Simulation summary

| crystal | system | functional | remark | IIR per cell (E ⊥ surface) [km/mol] |
|---|---|---|---|---|
| Mo(110) with no preadsorbed species | band of the C-C stretch of CH2 bonded to C and two Mo (mixed with the wag of CH2 bonded to C and two Mo; one mode per cell) at the reacting site after the step Et* → CH2=CH2* + H* (earlier: Et is adsorbed alone), in-plane cell area of 1.1 nm² | DFT (PBEsol) | not checked against measurements; the product may have lower forms | 1.0 |
| amorphous SiO2 with 4.1 OH per nm² | band of the bend of OH bonded to Si (mixed with the Si-O stretch of OH bonded to Si; the lower in wavenumber of 2 such; one mode per cell) at the reacting site after the step O-H* + O-Hf(OH)3* → (O)2Hf(OH)2* + H2O (earlier: HfCl4 binds at O-H and loses Cl as HCl, then H2O replaces the grafted group's Cl with OH, releasing HCl (three times)), 1.5 nm² cell | r2SCAN+rVV10 | not checked against measurements; one small patch, and a learned potential made the glass; the product may have lower forms | 15 |